{"compound": "C₃La₂MoW", "space_group": "Cm", "method": "HSE06", "density of states within about 0.4 eV of the Fermi energy [states/eV per atom]": 0.328}
{"compound": "Ba2AgO3", "space_group": "Immm", "system": "Cl substituting for O (next to 2 Ag), 1 in 15", "method": "r²SCAN", "remark": "doubtful: two programs disagree under PBEsol", "c [angstrom]": 13.52}
{"compound": "ScHfCu", "space_group": "I4mm", "system": "(110) surface, 4.4 Å film", "method": "BLYP", "remark": "doubtful: it includes the strain energy of another functional's geometry", "surface energy per unit area [J m-2]": 1.24}
{"compound": "AuFePt₂(110) slab", "space_group": "P4/mmm", "system": "film 7.8 angstroms in thickness", "method": "r²SCAN", "density of states within about 0.2 eV of the Fermi energy [states/eV per atom]": 0.626, "spin polarization near the Fermi level [%]": -56.48, "max. atomic spin moment m_s [Bohr magnetons]": 3.483}
{"compound": "Al₇Cu₂Rh₂", "space_group": "C2/m", "method": "PET-OMat-S (machine-learned potential)", "heat of formation [eV/atom]": -0.49}
{"compound": "Au₂HgSSe₂SiTe", "space_group": "Cm", "method": "PBEsol", "largest normal-mode wavenumber at the simulation cell's Brillouin-zone center [cm⁻¹]": 489.6, "enthalpy of mixing ΔH_mix from the Cm end members Au₂HgSiSSe₃ and Au₂HgSiSTe₃ [meV per atom]": 2.533, "G_VRH [GPa]": 9.03, "Hill-averaged Young's modulus [GPa]": 25.05, "ν_VRH": 0.387, "aggregate compressional wave velocity V_P [km s⁻¹]": 2.498}
{"compound": "AgCu₃Pt", "space_group": "I4mm", "system": "neutral Pt vacancy, 45-atom simulation cell", "method": "rev-vdW-DF2", "density of states within about 0.4 eV of the Fermi energy [states/eV per atom]": 0.391}
{"compound": "Ag₃Ba₄LiPd₄Zn₄", "space_group": "R3m", "method": "PBEsol", "computed band gap [eV]": 0.00}
{"compound": "Au2CuSn4", "space_group": "C2/m", "system": "(001) surface, 11.7 Å film", "method": "HSE06", "density of states within about 0.2 eV of the Fermi energy [states/eV per atom]": 0.331}
{"compound": "BaO₆Sr₅(010) slab", "space_group": "C2/m", "system": "film 5.5 angstroms in thickness", "method": "SG4", "computed minimum vertical band gap [eV]": 0.901}
{"compound": "Ga₅La₄Y(101) slab", "space_group": "P4/mmm", "system": "film 3.6 angstroms in thickness", "method": "HSE06", "vacuum work function [eV]": 3.05}
{"compound": "AuNbZr₂(110) slab", "space_group": "P4/mmm", "system": "film 9.7 angstroms in thickness", "method": "MACE-MPA-0 (machine-learned potential)", "surface energy per unit area [J m-2]": 1.55}
{"compound": "AgPdSc", "space_group": "Cmcm", "system": "neutral Ag-on-Pd antisite, 36-atom simulation cell", "method": "r²SCAN", "average nearest-neighbor outward relaxation at the defect site [angstrom]": 0.028, "max. displacement of host atoms [angstrom]": 0.084}
{"compound": "Ag₅MgPd₆(010) slab", "space_group": "Cmmm", "system": "film 12.0 angstroms in thickness", "method": "HSE06", "remark": "doubtful: it includes the strain energy of another functional's geometry", "surface energy per unit area [J m-2]": 1.07}
{"compound": "AgBiSn₂", "space_group": "P2₁/m", "system": "Sn-site In, substituted fraction x = 1/12", "method": "PBEsol", "density of states within about 0.4 eV of the Fermi energy [states/eV per atom]": 0.460}
{"compound": "CuGa₂Ti₆(101̄0) slab", "space_group": "P6̄2m", "system": "film 12.6 angstroms in thickness", "method": "vdW-DF3-opt2", "vacuum work function [eV]": 4.33}
{"compound": "Al₃Nb₂Zn", "space_group": "P6₃/mmc", "system": "Zn-site Ni, substituted fraction x = 1/6", "method": "PBEsol", "energy of substitution [eV]": -1.47}
{"compound": "Cu₂GeS₃", "space_group": "Fdd2", "method": "PET-OMAD-S (machine-learned potential)", "atomic volume [A^3/atom]": 17.9}
{"compound": "AlHfRh", "space_group": "Pnma", "system": "Al-site Sn, substituted fraction x = 1/8", "method": "PBEsol", "density of states within about 0.4 eV of the Fermi energy [states/eV per atom]": 0.526}
{"compound": "TiNi2Ga", "space_group": "P4/mmm", "system": "(110) surface, 6.4 Å film", "method": "r²SCAN", "average nearest-neighbour interatomic distance [angstrom]": 2.477, "separation of the film's two opposite outermost atomic planes [angstrom]": 4.499, "minimum atomic pair distance r_min [angstrom]": 2.413}
{"compound": "orthorhombic AgCl₂Cs(001) slab", "system": "film 5.5 angstroms in thickness", "method": "LDA", "remark": "doubtful: it includes the strain energy of another functional's geometry", "surface energy per unit area [J m-2]": 0.23}
{"compound": "Ge₄Se₂SnTe₃(112̄0) slab", "space_group": "R3m", "system": "film 4.1 angstroms in thickness", "method": "MS-PBEl", "electron affinity (EA) [eV]": 3.88}
{"compound": "MoNi5", "space_group": "Cmmm", "method": "r2SCAN+rVV10", "density of states within about 0.4 eV of the Fermi energy [states/eV per atom]": 1.029}
{"compound": "Ru6ZnSi5", "space_group": "C2/m", "system": "neutral Si vacancy (site 2 of 3), 24-atom cell", "method": "HSE06", "density of states within about 0.4 eV of the Fermi energy [states/eV per atom]": 0.418}